Computed values

Calculations on monoclinic hafnium zirconium selenide (Hf3ZrSe12) in Cm with r2SCAN+D3(BJ) yield an alloy formation enthalpy from the P21/m parent compounds HfSe3 and ZrSe3 of 0.044 meV atom⁻¹.
Calculations on monoclinic hafnium zirconium selenide (HfZr3Se12) in Cm with HSE06+D3 yield an alloy formation enthalpy from the P21/m parent compounds HfSe3 and ZrSe3 of 0.441 meV atom⁻¹.